Calculations on tetragonal Ge2Mg in I4/mmm, No. 139 with LDA (VWN) yield a mean density of states in a window of roughly ±0.2 eV centred on EF of 0.443 states/eV per atom and a mean carrier speed at the Fermi energy of 11.17 10⁵ m/s.
Calculations on cubic Co2Mn in Fd-3m, No. 227 with PBEsol yield a mean density of states in a window of roughly ±0.2 eV centred on EF of 1.114 states/eV per atom, an electron spin polarization in an energy window around EF of -54.59 %, a polycrystalline shear modulus in the Voigt-Reuss-Hill approximation of 69.55 GPa, a polycrystalline Young's modulus (Hill) of 185.0 GPa, a single-crystal elastic constant C11 of 240.1 GPa and a single-crystal elastic constant C12 of 151.6 GPa.
With r²SCAN+SOC, we obtain for tetragonal BCCu2In2Rh4 in I4/mmm, No. 139 (+6.75% shear, axes [110] and [001]) a mean density of states in a window of roughly ±0.2 eV centred on EF of 0.308 states/eV per atom, an energy difference ΔE with respect to the unstrained lattice of 5.670 meV atom⁻¹ and a shear component of the stress tensor of 2.201 GPa.
Calculations on tetragonal Hf5Se4 in I4/m, No. 87 (constrained to the Hf5Te4 lattice) with PBEsol+SOC yield a mean density of states in a window of roughly ±0.2 eV centred on EF of 0.680 states/eV per atom.
Calculations on hexagonal AsC2SnTa4 in P-6m2, No. 187 with r²SCAN+SOC yield a mean density of states in a window of roughly ±0.2 eV centred on EF of 0.357 states/eV per atom.
Calculations on VCd3 in Pm-3m with PBEsol yield a mean density of states in a window of roughly ±0.2 eV centred on EF of 1.010 states/eV per atom, a mean carrier speed at the Fermi energy of 3.042 10⁵ m/s, an electron spin polarization in an energy window around EF of 26.85 %, a polycrystalline shear modulus in the Voigt-Reuss-Hill approximation of 23.86 GPa, a polycrystalline Young's modulus (Hill) of 63.54 GPa and a single-crystal elastic constant C11 of 71.99 GPa.
Calculations on orthorhombic CuIn2Ni2Pd in Cmmm, No. 65 with MS0 yield a mean density of states in a window of roughly ±0.2 eV centred on EF of 0.679 states/eV per atom.
Calculations on trigonal CMoNTa in P3m1, No. 156 with r2SCAN yield a mean density of states in a window of roughly ±0.2 eV centred on EF of 0.261 states/eV per atom.
With EV93, we obtain for CuBeSe2 in I-42d (+1% uniaxial strain along [110]) a mean density of states in a window of roughly ±0.2 eV centred on EF of 0.701 states/eV per atom.
Calculations on orthorhombic AgHLa2O3 in Immm, No. 71 with TASK yield a mean density of states in a window of roughly ±0.2 eV centred on EF of 0.097 states/eV per atom.
Calculations on GdMnTiSn2 in I-4m2 with PBEsol+SOC (remark: not the ground state; doubtful) yield a mean density of states in a window of roughly ±0.2 eV centred on EF of 0.730 states/eV per atom, a highest spin magnetic moment among all atomic sites of 6.697 μ_B and a maximum absolute site-resolved orbital moment m_orb of 0.084 μ_B.
Calculations on hexagonal FeGe2Mg6 in P-62m, No. 189 with HSE06 (remark: doubtful: the run may have ended in a false, metastable or unconverged electronic or spin state) yield a mean density of states in a window of roughly ±0.2 eV centred on EF of 0.319 states/eV per atom, an electron spin polarization in an energy window around EF of -4.89 % and a highest spin magnetic moment among all atomic sites of 2.909 μ_B.
With PBEsol, we obtain for triclinic Co3Ge3NiSiTi2 in P1, No. 1 (uniaxial strain ε = -1% along [100]) a mean density of states in a window of roughly ±0.2 eV centred on EF of 0.749 states/eV per atom, an energy difference ΔE with respect to the unstrained lattice of 0.882 meV atom⁻¹ and a uniaxial stress (tension positive) of -2.334 GPa.
With r2SCAN, we obtain for trigonal Al3BN2P2 in P3m1, No. 156 a mean density of states in a window of roughly ±0.2 eV centred on EF of 0.125 states/eV per atom.
Calculations on tetragonal Ag3Al5IrPt in P4mm, No. 99 (constrained to the IrPtNi3Al5 lattice) with PBEsol yield a mean density of states in a window of roughly ±0.2 eV centred on EF of 0.296 states/eV per atom.
Calculations on hexagonal Cu7Rh in P-6m2, No. 187 (at 5 GPa) with PBEsol yield a mean density of states in a window of roughly ±0.2 eV centred on EF of 0.396 states/eV per atom.
Calculations on orthorhombic FeLaSn2 in Cmcm, No. 63 with MS-PBEl yield a mean density of states in a window of roughly ±0.2 eV centred on EF of 0.608 states/eV per atom, an electron spin polarization in an energy window around EF of -40.61 % and a highest spin magnetic moment among all atomic sites of 2.460 μ_B.
Calculations on monoclinic Cu2HgSeTe3Ti in Cm, No. 8 with PBEsol yield a mean density of states in a window of roughly ±0.2 eV centred on EF of 0.100 states/eV per atom.
With WC, we obtain for Hf4InGa in Cmmm a mean density of states in a window of roughly ±0.2 eV centred on EF of 0.441 states/eV per atom.
With TPSS, we obtain for Nb5Mn in P4/mmm (+2% uniaxial strain along [100], other dimensions held) a mean density of states in a window of roughly ±0.2 eV centred on EF of 0.996 states/eV per atom.
With r2SCAN, we obtain for hexagonal AlRu9 in P-6m2, No. 187 (-1.5% biaxial strain parallel to (11-20), zero out-of-plane strain) a mean density of states in a window of roughly ±0.2 eV centred on EF of 0.731 states/eV per atom, an energy difference ΔE with respect to the unstrained lattice of 15.43 meV atom⁻¹ and a mean biaxial stress (tension positive) of -12.28 GPa.
With HISS, we obtain for tetragonal GaNi2Ru in P4/mmm, No. 123 a mean density of states in a window of roughly ±0.2 eV centred on EF of 0.172 states/eV per atom, an electron spin polarization in an energy window around EF of -5.78 % and a highest spin magnetic moment among all atomic sites of 1.401 μ_B.
With OFR2, we obtain for MnRu3Al2 in P4/mmm (remark: not the ground state) a mean density of states in a window of roughly ±0.2 eV centred on EF of 0.559 states/eV per atom, an electron spin polarization in an energy window around EF of 19.04 % and a highest spin magnetic moment among all atomic sites of 2.609 μ_B.
Calculations on cubic AlNiRu2 in Fm-3m, No. 225 (+1% (001) biaxial strain) with optPBE-vdW yield a mean density of states in a window of roughly ±0.2 eV centred on EF of 1.205 states/eV per atom, a mean carrier speed at the Fermi energy of 2.597 10⁵ m/s, an energy difference ΔE with respect to the unstrained lattice of 1.598 meV atom⁻¹ and a mean biaxial stress (tension positive) of 2.022 GPa.